{"compound": "NaLaPb2O6", "space_group": "I-42m", "system": "with the lattice vectors of NaLaTi2O6", "method": "r²SCAN", "nearest-neighbor distance averaged over all atoms [Å]": 2.060, "mean Pb-site bond distance (CN = 6) [Å]": 2.010}
{"compound": "In3GaN3As", "space_group": "P3m1", "method": "GFN1-xTB (tight binding)", "remark": "doubtful: the cell is unstable against strain in DFT", "modulus of rigidity (Hill average) [GPa]": 22.27, "E_VRH [GPa]": 60.37, "C11 [GPa]": 101.6, "C12 [GPa]": 46.03, "C13 [GPa]": 50.26, "C33 [GPa]": 136.1}
{"compound": "Os2Si3", "space_group": "Pbcn", "system": "+1.5% equibiaxial strain in (001)", "method": "GGA-PBEsol", "calculated lowest direct bandgap [eV]": 1.142, "observed": "unstrained Os2Si3 (Pbcn): band gap = 2.3 eV (direct, approximate)"}
{"compound": "Y6NiI10", "space_group": "P-1", "method": "r²SCAN", "calculated lowest direct bandgap [eV]": 0.644}